Computed values

With r2SCAN+SOC, we obtain for AuFe<sub>2</sub>O (space group Ima2) a MCA constant of 0.050 MJ/m³ and a MCA energy of 0.0083 meV per magnetic atom.

Calculations on Nb on Hf's site in Mg2HfO4 (space group C2/m) (in the growth that favours it most) with r2SCAN with HSE06 band edges yield an E<sub>form</sub> (E<sub>F</sub> at midgap) of -0.55 eV.